Calculated properties

According to HSE06, a Ga vacancy with added 3 H near the interface of amorphous SiO2 on amorphous InGaZnO4 (depth in a-InGaZnO4 = 2.6 Å, relative to interface 1) (remark: one site in one model; the glass itself may hold the carrier; the passivant doesn't stay bonded at the defect; includes a wider rearrangement of the stack; an unsure charge correction; this method missed its lab check) has a (+6/+5) charge transition level above the a-InGaZnO4 VBM of 0.02 eV and a (+5/+2) charge transition level above the a-InGaZnO4 VBM of 0.81 eV.